DFT results

Within HISS, triclinic PdSi₃P₂ in P1, no. 1 is found to have a reciprocal of the direction-averaged inverse hole effective mass of 0.288 m₀.

Within PBEsol, Ga7BIn4P8As4 in Fmm2 is found to have a reciprocal of the direction-averaged inverse hole effective mass of 0.147 m₀ and a Ga₂InP₂As–B₂InP₂As mixing energy (Pmm2 endmembers as reference) of 15.91 meV/atom.

Within vdW-DF2, monoclinic Cs₂Cu₂Cd₂SeS₃ in Cm, no. 8 (remark: doubtful) is found to have a reciprocal of the direction-averaged inverse hole effective mass of 1.267 m₀.

Within LDA, monoclinic LuInI₆ in C2, no. 5 is found to have a reciprocal of the direction-averaged inverse hole effective mass of 1.099 m₀.

Within PBEsol, MgZn2Al3Sb3Te3 in Cm is found to have a reciprocal of the direction-averaged inverse hole effective mass of 0.196 m₀, a VRH shear modulus G of 23.37 GPa, a Young's modulus (Voigt–Reuss–Hill average) of 60.47 GPa, a highest Γ-point phonon frequency of the simulation cell of 313.6 cm-1, a ZnAlSbTe–MgAlSbTe mixing energy (R3m endmembers as reference) of 1.489 meV/atom and a νH of 0.294.

monoclinic Zn₂SnGeN₄ in Pc, no. 7 was studied in PBEsol, where its reciprocal of the direction-averaged inverse hole effective mass equals 0.323 m₀ and its ZnGeN₂–ZnSnN₂ mixing energy (Pna21 endmembers as reference) equals 4.208 meV/atom.

Within r2SCAN+D3(BJ), triclinic ZrO₂I₂ in P1̄, no. 2 is found to have a reciprocal of the direction-averaged inverse hole effective mass of 0.871 m₀.

Be2Ge2PSbAs2 in C2 was studied in PBEsol (remark: doubtful: the gap is so narrow that the bands may be inverted), where its reciprocal of the direction-averaged inverse hole effective mass equals 0.150 m₀.

Within r2SCAN-L, monoclinic MgCdSSe in Cm, no. 8 is found to have a reciprocal of the direction-averaged inverse hole effective mass of 0.621 m₀.

Within r2SCAN+D3(BJ)-ATM, trigonal InGaSeTe in P3m1, no. 156 is found to have a reciprocal of the direction-averaged inverse hole effective mass of 0.280 m₀.

tetragonal In₄Al₄PNAs₆ in I4̄2m, no. 121 was studied in WC, where its reciprocal of the direction-averaged inverse hole effective mass equals 0.110 m₀.

Within PBEsol+D3(BJ), monoclinic Sn₃S₄Se₂ in C2/m, no. 12 is found to have a reciprocal of the direction-averaged inverse hole effective mass of 0.630 m₀.

cubic Ag₃VSe₄ in P4̄3m, no. 215 was studied in SCAN+rVV10, where its reciprocal of the direction-averaged inverse hole effective mass equals 0.573 m₀.

tetragonal Cu₂MoSe₄ in I4̄2m, no. 121 was studied in LDA, where its reciprocal of the direction-averaged inverse hole effective mass equals 0.691 m₀.

Within PBEsol, Ga2Al8P4Sb5As in C2 is found to have a reciprocal of the direction-averaged inverse hole effective mass of 0.200 m₀ and a GaAl₄P₂As₃–GaAl₄P₂Sb₃ mixing energy (Imm2 endmembers as reference) of 9.854 meV/atom.

BaSrSn4O6 in Amm2 was studied in vdW-DF2, where its reciprocal of the direction-averaged inverse hole effective mass equals 0.435 m₀.

Within r2SCAN-L, monoclinic W₂S₃Te in Cm, no. 8 is found to have a reciprocal of the direction-averaged inverse hole effective mass of 0.885 m₀.

monoclinic Mg₃Be₃NiO₈ in C2/m, no. 12 was studied in PBEsol, where its reciprocal of the direction-averaged inverse hole effective mass equals 1.308 m₀ and its highest Γ-point phonon frequency of the simulation cell equals 717.4 cm-1.

monoclinic MnPtS₂O₈ in C2/m, no. 12 was studied in HSEsol (remark: doubtful), where its reciprocal of the direction-averaged inverse hole effective mass equals 2.330 m₀.

rhombohedral zinc metasilicate (ZnSiO₃) in R3c, no. 161 was studied in r²SCAN, where its reciprocal of the direction-averaged inverse hole effective mass equals 1.985 m₀.

Ca4Sn2S3O5 in Pm was studied in LDA (remark: doubtful), where its reciprocal of the direction-averaged inverse hole effective mass equals 0.742 m₀.

Within r2SCAN-L, orthorhombic SrPb₃Ti₂O₈ in Amm2, no. 38 is found to have a reciprocal of the direction-averaged inverse hole effective mass of 0.473 m₀.

Al2SeSTe in Cc was studied in r²SCAN (remark: doubtful), where its reciprocal of the direction-averaged inverse hole effective mass equals 1.692 m₀.

monoclinic Sc₂Ag₂SnS₆ in C2/m, no. 12 was studied in r2SCAN+rVV10, where its reciprocal of the direction-averaged inverse hole effective mass equals 0.658 m₀.